First-principles data

We ran GGA-PBEsol on an atomically thin sheet of SSeTi (at the lattice parameters of HfSSe) and found that its ionization potential is 5.7 eV. When a sheet of WMoS4 (+1% uniaxial strain in its plane, at right angles to a shortest lattice vector) is calculated with vdW-DF, the ionization potential is 5.8 eV. We ran GGA-PBEsol on an atomically thin sheet of BP and found that its ionization potential is 5.2 eV. When a sheet of WS2 is calculated with HSE06@PBE, the ionization potential is 6.0 eV.